Computed values

Crystal & Symmetry & Method & Result \\
\hline
Fr$_2$TeCl$_4$ & I4/mmm & r²SCAN + SOC & magnitude of the valence-band spin splitting 0.00 meV; coefficient α of the SOC-induced valence-band spin splitting 0.00 eV Å; energy separation of the spin-split conduction bands 0.00 meV; conduction-band spin-splitting coefficient α 0.00 eV Å \\
C$_{15}$H$_{12}$Cl$_2$O$_2$ & P$\bar{1}$ & r²SCAN + SOC & magnitude of the valence-band spin splitting 0.00 meV; coefficient α of the SOC-induced valence-band spin splitting 0.00 eV Å; energy separation of the spin-split conduction bands 0.00 meV; conduction-band spin-splitting coefficient α 0.00 eV Å \\
C$_{17}$H$_{13}$BF$_2$N$_2$O & P$\bar{1}$ & r²SCAN + SOC & magnitude of the valence-band spin splitting 0.00 meV; coefficient α of the SOC-induced valence-band spin splitting 0.00 eV Å; energy separation of the spin-split conduction bands 0.00 meV; conduction-band spin-splitting coefficient α 0.00 eV Å \\
ZnSr$_2$SbAs & Cmc2$_1$ & r²SCAN + SOC & magnitude of the valence-band spin splitting 11 meV; coefficient α of the SOC-induced valence-band spin splitting 0.37 eV Å; energy separation of the spin-split conduction bands 4 meV; conduction-band spin-splitting coefficient α 0.34 eV Å \\
BaGeSi & P213 & r²SCAN + SOC & magnitude of the valence-band spin splitting 22 meV; energy separation of the spin-split conduction bands 7 meV \\
AgBaSbSe$_3$ & C2/c & r²SCAN + SOC & magnitude of the valence-band spin splitting 0.00 meV; coefficient α of the SOC-induced valence-band spin splitting 0.00 eV Å; energy separation of the spin-split conduction bands 0.00 meV; conduction-band spin-splitting coefficient α 0.00 eV Å \\
C$_{14}$H$_{19}$BF$_2$O$_3$ & P$\bar{1}$ & r²SCAN + SOC & magnitude of the valence-band spin splitting 0.00 meV; coefficient α of the SOC-induced valence-band spin splitting 0.00 eV Å; energy separation of the spin-split conduction bands 0.00 meV; conduction-band spin-splitting coefficient α 0.00 eV Å \\
C$_{12}$H$_{16}$AgBF$_4$N$_4$O$_2$ & P$\bar{4}$ & r²SCAN + SOC & magnitude of the valence-band spin splitting 7 meV; coefficient α of the SOC-induced valence-band spin splitting 0.06 eV Å; energy separation of the spin-split conduction bands 4 meV \\
Al$_2$AgTe$_3$I & Cm & r²SCAN + SOC & magnitude of the valence-band spin splitting 26 meV; coefficient α of the SOC-induced valence-band spin splitting 0.63 eV Å; energy separation of the spin-split conduction bands 12 meV; conduction-band spin-splitting coefficient α 0.51 eV Å \\
Se2F & P1 & r²SCAN + SOC & magnitude of the valence-band spin splitting 8 meV; coefficient α of the SOC-induced valence-band spin splitting 0.24 eV Å; energy separation of the spin-split conduction bands 40 meV \\
C12H12F6N2O4Si & P21/c & r²SCAN + SOC & magnitude of the valence-band spin splitting 0.00 meV; coefficient α of the SOC-induced valence-band spin splitting 0.00 eV Å; energy separation of the spin-split conduction bands 0.00 meV; conduction-band spin-splitting coefficient α 0.00 eV Å \\
antimony telluride & C2/m & r²SCAN + SOC & magnitude of the valence-band spin splitting 0.00 meV; coefficient α of the SOC-induced valence-band spin splitting 0.00 eV Å; energy separation of the spin-split conduction bands 0.00 meV; conduction-band spin-splitting coefficient α 0.00 eV Å \\
MgAs$_2$ & P2$_1$/c & r²SCAN + SOC & magnitude of the valence-band spin splitting 0.00 meV; coefficient α of the SOC-induced valence-band spin splitting 0.00 eV Å; energy separation of the spin-split conduction bands 0.00 meV; conduction-band spin-splitting coefficient α 0.00 eV Å \\
C6H6N2O4S & P21 & r²SCAN + SOC & magnitude of the valence-band spin splitting 0.00 meV; energy separation of the spin-split conduction bands 0.00 meV \\
yttrium disilicate & Pnma & r²SCAN + SOC & magnitude of the valence-band spin splitting 0.00 meV; coefficient α of the SOC-induced valence-band spin splitting 0.00 eV Å; energy separation of the spin-split conduction bands 0.00 meV; conduction-band spin-splitting coefficient α 0.00 eV Å \\
Cu$_5$PS$_4$Cl$_2$ & Amm2 & r²SCAN + SOC & magnitude of the valence-band spin splitting 1 meV; energy separation of the spin-split conduction bands 0.00 meV \\